At the DD-r2SCAN level, a sulfur substitutional on oxygen paired with interstitial oxygen in alpha-quartz silica (P3$_{2}$21) (lowest-energy structure taken separately for each charge) (remark: not checked against measurements) shows a relaxation volume (charge 0) of 40.7 Å³, a slope of the formation energy with tensile biaxial strain in the (001) plane (charge 0) of -143 meV/%, a slope of the formation energy with tensile strain under uniaxial stress along [100] (charge 0, minimum over orientations) of -68 meV/% and a slope of the formation energy with tensile strain under uniaxial stress along [100] (charge 0, maximum over orientations) of -57 meV/%.

At the r²SCAN level, the 11 O atoms (those within 4 Å of the defect) at an O vacancy (charge +2; the missing O was bonded to 3 Ga; nearest metals Ga at 2.2 Å, Ga at 2.4 Å, Ga at 2.5 Å, Ga at 2.5 Å and Ga at 2.8 Å) in gallium zinc oxide (amorphous, 5 Ga per 1 Zn) (remark: not checked against measurements; a learned potential made the glass; includes a lasting rearrangement of the glass; without the cell's charged background, about 0.2 eV higher per unit of positive charge) shows a mean initial-state O 1s binding-energy shift (relative to the same atoms without the defect) of -0.07 eV.

At the rev-vdW-DF2 level, the band of the bend of OH bonded to two Hf (the higher in wavenumber of 2 such; 3 modes per cell) at the reacting site before the step N-H* + HfCl4 → N-HfCl3* + HCl on aminated monoclinic HfO$_{2}$(001) with surface densities of 3.8 bridging NH$_{2}$/nm² and 3.8 bridging OH/nm² (computational cell 1.1 nm² in area) (remark: such values missed their lab check in r2SCAN+rVV10) shows a harmonic wavenumber (intensity-weighted mean) of 1199 cm-1.

According to PBE0-D3(BJ)//ωB97X-D3(BJ), the gas-phase dissociative ionization e⁻ + Co(vtms)(CO)2(NO) → Co(vtms)(CO)2⁺ + NO + 2 e⁻ (vtms: vinyltrimethylsilane) (remark: not checked against measurements) has a thermochemical threshold energy at 0 K of 8.01 eV.

At the DFT-LDA level, Zn+Hf co-substituted rocksalt Al$_{0.75}$Sc$_{0.25}$N (cation-site fractions: 2.08% Zn, 2.08% Hf) (fully relaxed Al$_{34}$Sc$_{12}$HfZnN$_{48}$ supercell, one special quasi-random structure) (remark: the same calculation in r2SCAN+rVV10 missed its lab check) shows an energy relative to the wurtzite phase of 59.9 meV per formula unit.

According to harmonic transition-state theory on rev-vdW-DF2, reaction of adsorbed Ni(tmeda)Cl$_{2}$ with adsorbed AlI$_{3}$ to give adsorbed Ni(tmeda)Cl and adsorbed AlClI$_{3}$ on Al-terminated Ni$_{2}$Al$_{3}$(10$\bar{1}$1) (tmeda: tetramethylethylenediamine) (remark: this method missed its lab check on barriers; further bonds break past the saddle) has a log10 of the forward rate constant in s⁻¹ (200 °C, per site at unit coverages) of 9.8, a log10 of the forward rate constant in s⁻¹ (300 °C, per site at unit coverages) of 10.3 and a log10 of the forward rate constant in s⁻¹ (400 °C, per site at unit coverages) of 10.7.

According to DD-PBE0 on HSE06 geometries, a tin substitutional on phosphorus in gallium phosphide (GaP) (charge 0, spin 1/2, about C1 symmetry, nucleus: P with 4 Ga at 2.36 to 2.38 Å, 3.82 Å from the atom with the most spin) has a net spin on the atom (in its Voronoi cell) of 0.053 electrons.

According to rev-vdW-DF2, CH$_{3}$CHCH on Al/Ru-terminated RuAl(110) (remark: some starts fell apart, so it may be short-lived) has a shortest bond from adsorbate C to surface Ru of 2.08 Å, a shortest bond from adsorbate C to surface Al of 2.22 Å, a longest C-H bond length within the adsorbate of 1.12 Å and a longest C-C bond length within the adsorbate of 1.51 Å.

At the transition-state theory with Eckart tunneling on r2SCAN-D4//ωB97X-D3(BJ) level, RhH(PF$_{3}$)$_{3}$ + NH$_{3}$ → RhH$_{2}$(NH$_{2}$)(PF$_{3}$)$_{3}$ (gas phase, oxidative addition) (remark: the same calculation in ωB97M-V missed its lab check on rates; in ωB97M-V at 300 °C it's limited by the product's own Gibbs energy, so only an upper bound; a species has a lower, rearranged form; needs a change of spin, so may be far slower; may be far slower at low pressure; a path in another spin may be far faster; a species is a high-lying triplet, not what would really form) shows a log10 of the rate constant in cm³ molecule⁻¹ s⁻¹ (100 °C, singlet path, high-pressure limit) of -43.9, a log10 of the rate constant in cm³ molecule⁻¹ s⁻¹ (200 °C, singlet path, high-pressure limit) of -37.0, a log10 of the rate constant in cm³ molecule⁻¹ s⁻¹ (300 °C, singlet path, high-pressure limit) of -32.4 and a log10 of the rate constant in cm³ molecule⁻¹ s⁻¹ (400 °C, singlet path, high-pressure limit) of -29.1.

At the PW6B95-D3(BJ)//ωB97X-D3(BJ) level, the vapor-phase conversion of SnCl$_{2}$ and SiH$_{2}$Cl$_{2}$ into SnHCl and SiHCl$_{3}$ by exchange of ligands (remark: not checked against measurements; the saddle lies below the separated products) shows an activation enthalpy at 298 K (from separated reactants, singlet path) of 54.3 kJ/mol.

According to LAK on r2SCAN geometries, an O atom (bonded to 1 In, 1 Ga and 1 Zn; 3.40 Å from the defect) at an O vacancy holding two H (charge +2; as one H on metal and a hydroxyl; the missing O was bonded to 1 In, 1 Ga and 1 Zn; nearest metals Zn at 1.9 Å, Ga at 1.9 Å, In at 2.3 Å, Ga at 3.3 Å and In at 3.7 Å) in amorphous In-Ga-Zn oxide (In:Ga:Zn = 3:2:1) (remark: such values missed their lab check; a learned potential made the glass) has a quadrupole coupling C_Q of ¹⁷O of 4.58 MHz.

At the PBEsol on HSE06 geometries level, a manganese substitutional on hafnium in HZO (HfZrO$_{4}$) (Pc) (polar orthorhombic phase, Hf/Zr in alternating (001) planes, q = -1, S = 2, approx. C1 symmetry) shows a net spin on all the Hf atoms of 0.02 electrons, a net spin on all the Mn atoms of 3.69 electrons, a net spin on all the O atoms of 0.25 electrons and a net spin on all the Zr atoms of 0.04 electrons.

According to LAK on r2SCAN geometries, MgZnO$_{2}$ in space group Pmc2₁ doped to 1.3×10²¹ cm⁻³ with Sn on the Zn sublattice (6.25% of sites) (long-range-ordered alloy, regularly spaced neutral dopants, constrained to the pristine r2SCAN cell, no SO coupling) (remark: not checked against measurements) has a band velocity relative to the undoped band's (corrected for the array's band folding, conduction band, at the level that one electron per dopant would reach) of 0.90, a spectral weight kept by the unfolded band (conduction band, at the level that one electron per dopant would reach) of 74 %, a share of the band on Sn (conduction band, at the level that one electron per dopant would reach) of 6.1 % and a share of the band on the replaced atom before doping (conduction band, at the level that one electron per dopant would reach) of 2.0 %.

At the DD-PBE0 level, fluorine incorporated in place of oxygen in an amorphous oxide of In, Ga and Zn in the atomic ratio 2:3:1 (O site, first coordination shell in the undefected structure: 2 Ga (1.85, 2.02 Å) + 1 In (2.09 Å)) (remark: a learned potential made the glass; not checked against measurements; one site in one model) shows a Fermi level, counted upwards from the conduction band minimum, at which the ion takes two electrons and parts into a neutral O vacancy and a distant ion (charge +1) of 0.08 eV.

At the harmonic transition-state theory on optB88-vdW//rev-vdW-DF2 level, the reaction O2* → 2 O* on Ru(0001) precovered with 5.9 CO per nm² (1.02 nm² cell) (remark: the same calculation in rev-vdW-DF2 missed its lab check on clean surfaces' barriers; any barrier to entering the layer is left out; no saddle, as the path falls straight to the products) shows a log10 of the reaction probability per collision from the gas (300 °C, if the layer doesn't block it) of 0.0.

According to r²SCAN, a Zn atom (bonded to 4 O; 3.78 Å from the defect) at an O vacancy holding one H (charge -1; as H on metal; the missing O was bonded to 1 In, 1 Ga and 2 Zn; nearest metals Zn at 1.9 Å, Zn at 2.0 Å, Ga at 2.0 Å, In at 2.2 Å and Zn at 2.8 Å) in amorphous InGaZnO_x (In/Ga/Zn molar ratio 1/3/6) (remark: not checked against measurements; a learned potential made the glass; it may ionize in a larger cell; metals trap two of the electrons, and in HSE06 such forms are almost never as stable as charge +1; without the cell's charged background, about 0.2 eV higher per unit of positive charge; with the core hole its sign may differ) has an initial-state Zn 1s binding-energy shift (relative to its element's mean in the defect-free film) of 0.35 eV and an initial-state Zn 1s binding-energy shift (relative to the same atom without the defect) of 0.10 eV.

According to RPBE//rev-vdW-DF2, the reaction Hf(MeCp)(CH3)* → Hf(MeCp)* + CH3* on Hf/N-terminated HfN(100) (remark: this method puts whole depositions too far uphill) has a reaction energy (each species adsorbed separately) of 0.25 eV.

At the optB88-vdW//rev-vdW-DF2 level, the MoCl$_{5}$ + SiI$_{3}$ → MoCl$_{4}$ + SiClI$_{3}$ reaction with all species adsorbed on Si-terminated Mo$_{5}$Si$_{3}$(110) (remark: the same calculation in rev-vdW-DF2 missed its lab check; the saddle has no imaginary mode on a rigid slab; further bonds break past the saddle) shows an activation barrier from the separately adsorbed reactants of 0.91 eV.

At the r²SCAN level, substitutional platinum paired with substitutional tellurium in silicon (Si) (spin state with total moment 0 μB for defect charge +2 and 1 μB for defect charge +1) (remark: this method missed its lab check) shows a transition level above valence band (+2/+1) of 0.09 eV and a transition level below conduction band (+2/+1) of 0.69 eV.

At the PBEsol ΔSCF on r2SCAN+rVV10 geometries level, a C atom (in C9H17N2Zr; bonded to 3 H and N; one of 4 alike) of the adsorbed product of the step Ge-H* + ZrCp(NMe2)3 → Ge-Zr(C5H5)(NMe2)2* + HNMe2 on Ge(100)-(2×1):H with H–Ge–Ge–H dimers (θ = 0.78 nm⁻²) (remark: its lab check passed, but had no case like this; the product may have lower forms) shows a core-level C 1s binding energy (from the vacuum level of the adsorbate-free surface, calibrated to one measured line) of 290.44 eV.

According to r2SCAN on PBEsol geometries, C randomly substituted for Ru in cubic ruthenium monosilicide (RuSi) (Pm$\bar{3}$m) (c = 6.1/100 per lattice site, or 12% relative to Ru sites only) (remark: the lattice partly rebuilt itself on relaxing) has a density of states at the Fermi level of 0.20 states/(eV atom).

At the HSE06 on r2SCAN geometries level, an In atom (neighbours O at 2.09, 2.10, 2.14, 2.21 and 2.22 Å; nearest metal Ga at 2.99 Å; 3.76 Å from the defect) at an O vacancy with one H 3.1 Å away (charge 0; as H on metal; the missing O was bonded to 1 In, 1 Ga and 1 Zn; the metals nearest to the vacant site are In at 1.7 Å, Zn at 2.2 Å, Zn at 3.2 Å, In at 3.4 Å and Ga at 3.4 Å) in low-density a-InGaZnO$_{4}$ (ρ = 4.75 g/cm³) (remark: not checked against measurements; a learned potential made the glass; this method's Ga and In couplings were 30 to 70% too small in two measured radicals; the isotropic part lacks core polarization; this form is never the stable one in HSE06) shows an isotropic ¹¹⁵In hyperfine coupling of 106 MHz, a principal ¹¹⁵In hyperfine value (smallest in size) of 103 MHz, a principal ¹¹⁵In hyperfine value (middle in size) of 104 MHz and a principal ¹¹⁵In hyperfine value (largest in size) of 112 MHz.

According to DFT-LDA, a two-dimensional PbSe monolayer with the SnS-type lattice (structural relaxation initialized in a polar state) (remark: not checked against measurements; it has no polar well) has a lattice constant along the armchair axis of 4.284 Å, a lattice constant along the zigzag axis of 4.284 Å, a thickness between its outer atomic planes of 2.80 Å and a polar displacement of the metals along the armchair axis of 0.000 Å.

At the HSE level, a germanium substitutional on aluminum paired with a sulfur substitutional on nitrogen in aluminum nitride (AlN) (lowest-energy structure taken separately for each charge) (remark: not checked against measurements) shows a relaxation volume (charge 0) of 17.5 Å³, a slope of the formation energy with tensile biaxial strain in the (001) plane (charge 0) of -274 meV/%, a slope of the formation energy with tensile strain under uniaxial stress along [100] (charge 0, minimum over orientations) of -102 meV/% and a slope of the formation energy with tensile strain under uniaxial stress along [100] (charge 0, maximum over orientations) of -95 meV/%.